Within LAK on r2SCAN geometries, a Ga atom (bonded to 4 O; 2.96 Å from the defect) at an O vacancy (charge 0; the missing O was bonded to 1 In, 1 Ga and 1 Zn; nearest metals Zn at 1.6 Å, Ga at 1.9 Å, In at 1.9 Å, Ga at 2.6 Å and Ga at 3.0 Å) in amorphous InGaZnO4 (remark: such values missed their lab check; a learned potential made the glass) is found to have a nuclear quadrupole coupling constant C_Q of ⁷¹Ga of -10.6 MHz.